Relaxed structures from a DFT study of Sc on Ge's site in GeO2 (P42/mnm)

They can include metastable forms and reference structures, such as a clean host or a free molecule. Learned potentials proposed many of the starting structures, and made any amorphous part.

A periodic cell (Ge47O96Sc, charge -1), relaxed in HSEsol:
144
Lattice="0 8.7437 8.5478 8.7437 0 -8.5478 0 8.7437 -8.5478" pbc="T T T"
O 7.393 7.394 -14.239
O 7.899 5.228 -12.823
Ge 6.56 6.561 -12.822
O 5.227 7.9 -12.823
O 7.893 9.594 -12.792
Ge 6.556 10.931 -12.814
Ge 8.737 4.374 -11.398
O 7.404 7.405 -11.389
Ge 4.373 8.738 -11.398
O 5.709 10.079 -11.392
O 7.408 11.778 -11.392
O 7.891 5.222 -9.968
Ge 6.556 6.557 -9.971
O 5.221 7.892 -9.968
O 3.534 9.595 -9.978
O 7.893 9.594 -9.964
Ge 6.553 10.934 -9.97
O 5.223 12.264 -9.98
O 7.892 13.952 -9.978
O 7.414 3.021 -8.547
Ge 4.371 4.372 -8.547
Ge 8.74 4.364 -8.547
O 5.707 5.708 -8.547
O 3.02 7.415 -8.547
O 7.405 7.406 -8.547
Ge 4.363 8.741 -8.547
O 5.708 10.081 -8.547
O 7.406 11.779 -8.547
Ge 6.563 2.18 -7.101
O 5.22 3.523 -7.123
O 3.522 5.221 -7.123
O 7.891 5.222 -7.125
Ge 2.179 6.564 -7.101
Ge 6.556 6.557 -7.123
O 5.221 7.892 -7.125
O 3.534 9.595 -7.115
O 7.893 9.594 -7.129
Ge 6.553 10.934 -7.124
Ge 2.207 10.952 -7.123
O 5.223 12.264 -7.113
O 7.892 13.952 -7.115
Ge 6.535 15.28 -7.123
O 7.85 0.893 -6.982
O 0.892 7.851 -6.982
O 5.67 1.364 -5.676
O 3.034 3.035 -5.695
O 7.38 3.074 -5.676
Ge 4.371 4.372 -5.696
Ge 8.737 4.374 -5.695
O 1.363 5.671 -5.676
O 5.709 5.71 -5.695
O 3.073 7.381 -5.676
O 7.404 7.405 -5.705
Ge -0.001 8.744 -5.672
Ge 4.373 8.738 -5.695
O 1.349 10.094 -5.691
O 5.709 10.079 -5.701
O 3.041 11.785 -5.693
O 7.408 11.778 -5.701
Ge 4.371 13.116 -5.697
O 5.702 14.446 -5.693
O 5.217 3.526 -4.268
O 3.525 5.218 -4.268
O 7.899 5.228 -4.271
Ge 2.187 6.557 -4.266
Ge 6.56 6.561 -4.271
O 5.227 7.9 -4.271
O 3.515 9.588 -4.275
O 7.893 9.594 -4.302
Ge 2.182 10.927 -4.274
Ge 6.556 10.931 -4.28
O 0.843 12.26 -4.275
O 5.217 12.27 -4.278
O 3.525 13.962 -4.278
O 0.849 7.894 -4.244
O 3.041 3.042 -2.852
O 5.702 5.703 -2.852
O 7.393 7.394 -2.855
Ge 4.369 8.749 -2.85
O 5.67 10.107 -2.87
O 3.034 11.778 -2.85
O 7.38 11.817 -2.87
Ge 0.005 13.114 -2.85
Ge 4.371 13.116 -2.85
O 1.363 14.414 -2.87
O 5.709 14.453 -2.85
O 3.073 16.124 -2.87
Ge 4.371 4.372 -2.849
O 1.335 5.71 -2.844
O 3.034 7.409 -2.844
Ge -0.001 8.744 -2.835
O 1.338 10.083 -2.841
O 7.85 9.637 -1.564
O 0.892 16.595 -1.564
Ge 2.207 2.208 -1.423
O 0.85 3.536 -1.431
O 3.519 5.224 -1.432
Ge 6.535 6.536 -1.423
Ge 2.189 6.554 -1.422
O 0.849 7.894 -1.416
O 5.208 7.893 -1.431
O 3.521 9.596 -1.42
Ge 2.187 10.931 -1.423
Ge 6.563 10.924 -1.445
O 0.852 12.266 -1.42
O 5.22 12.267 -1.422
O 3.522 13.965 -1.422
Ge 2.179 15.308 -1.445
Sc -0.001 0 0.001
O 1.42 1.421 0.001
O 3.074 3.075 0.001
Ge 4.371 4.372 0.001
O 1.336 5.709 0.001
O 5.668 5.669 0.001
O 7.322 7.323 0.001
O 3.035 7.407 0.001
Ge -0.001 8.744 0.001
Ge 4.38 8.747 0.001
O 1.337 10.082 0.001
O 5.722 10.073 0.001
O 3.035 11.779 0.001
Ge 0.002 13.124 0.001
O 1.329 14.467 0.001
O 0.85 3.536 1.433
O 3.519 5.224 1.434
Ge 2.189 6.554 1.424
O 0.849 7.894 1.419
O 5.208 7.893 1.433
O 3.521 9.596 1.422
Ge 2.187 10.931 1.425
O 0.852 12.266 1.422
O 1.335 5.71 2.846
O 3.034 7.409 2.846
Ge -0.001 8.744 2.838
O 1.338 10.083 2.843
Ge 4.369 8.749 2.852
Ge 0.005 13.114 2.852
O 0.849 7.894 4.246
Ge 2.187 6.557 4.268
O 3.515 9.588 4.277
Ge 2.182 10.927 4.277
O 0.843 12.26 4.277
Ge -0.001 8.744 5.674
O 1.349 10.094 5.693
